DFT results

| formula | space group | method | electron effective mass along b [m_0] | electron m* at 2° relative to the a axis [m_0] |
|---|---|---|---|---|
| K2SmPuTe4 | No. 10 | r2SCAN+rVV10 | 5.5 | 13 |